DFT results

[GFN1-xTB (tight binding)] A15 wolfram, biaxial ε∥ = +1.2%, (110) plane (remark: without LO-TO splitting): highest zone-center phonon frequency = 374 cm⁻¹
[LDA] PdIrSi (#216) (remark: without LO-TO splitting): highest zone-center phonon frequency = 374 cm⁻¹
[r²SCAN] YFe2P2 (I4/mmm) (remark: without LO-TO splitting): highest zone-center phonon frequency = 422 cm⁻¹
[PET-MAD-S 1.6 (machine-learned potential)] AlAgSSe (#24) (remark: without LO-TO splitting): highest zone-center phonon frequency = 419 cm⁻¹
[r²SCAN+D3(BJ)] Al2Mg2Te4Se (#164), uniaxial strain ε = +1% along [1-100] (remark: without LO-TO splitting): highest zone-center phonon frequency = 416 cm⁻¹
[SevenNet-l3i5 (machine-learned potential)] ErRbK2I6 (#146) (remark: without LO-TO splitting): highest zone-center phonon frequency = 112 cm⁻¹
[PET-OMat-S (machine-learned potential)] B5AlN4As2 (P3m1) (remark: without LO-TO splitting): highest zone-center phonon frequency = 1039 cm⁻¹
[r²SCAN] AlIrTaLi (#216) (remark: without LO-TO splitting): highest zone-center phonon frequency = 457 cm⁻¹
[r²SCAN+D3(BJ)] TaBTe (#166) (remark: without LO-TO splitting): highest zone-center phonon frequency = 588 cm⁻¹
[r²SCAN] YIn2Sc3N6 (#10) (remark: without LO-TO splitting): highest zone-center phonon frequency = 645 cm⁻¹
[BEEF-vdW] Al2AgTi (#187) (remark: without LO-TO splitting): highest zone-center phonon frequency = 324 cm⁻¹
[PET-MAD-S 1.6 (machine-learned potential)] MgSc2Ta (Cmmm) (remark: without LO-TO splitting): highest zone-center phonon frequency = 212 cm⁻¹